{"compound": "chlorine at the Σ13 (510)[001] symmetric tilt boundary of body-centered cubic Mo", "system": "A = 0.76 nm² per solute", "method": "DFT-r2SCAN", "remark": "not checked against measurements", "E(solute at its most stable site on either fracture surface) − E(solute on a substitutional site in bulk Mo) [eV]": -6.61}
{"compound": "Al segregated to the coincidence interface between Mo(001) and TiN(001)", "system": "Γ = 1/0.79 atoms/nm², 8:9 interface supercell, twisted by 45°, TiN lattice strained -0.7% and -0.7%", "method": "DFT-r2SCAN", "remark": "not checked against measurements; an idealized interface, with no sites tried inside the TiN", "E_seg,FS (solute, bulk Mo substitutional site to Mo fracture surface, negative if bound) [eV]": -1.15}
{"compound": "interfacial Ti in the Mo(110)/Ta-TaN(0001) coincidence interface (Ta-terminated TaN, WC structure type)", "system": "Γ = 1/1.05 atoms/nm², 15:14 interface supercell, twisted by 0.4°, TaN lattice strained 1.4% and -0.7%", "method": "DFT-r2SCAN", "remark": "not checked against measurements; an idealized interface, with no sites tried inside the TaN; the host has moments that may be an artifact", "E_seg^FS, solute from a bulk substitutional site in Mo to the TaN fracture surface (negative = binding) [eV]": 0.50}
{"compound": "Ni at the coincidence interface of Mo(110) with β-Si3N4(0001)", "system": "one solute atom per 1.05 nm², matched at 15:2 surface cells, rotated by 19.5°, Si3N4 strained by 3.6% and 1.5%", "method": "DFT-r2SCAN", "remark": "not checked against measurements; an idealized interface, with no sites tried inside the Si3N4; the fracture surfaces are metastable; includes a transfer of charge that parted faces wouldn't have", "E_seg^FS, solute from a bulk substitutional site in Mo to the Si₃N₄ fracture surface (negative = binding) [eV]": -1.59}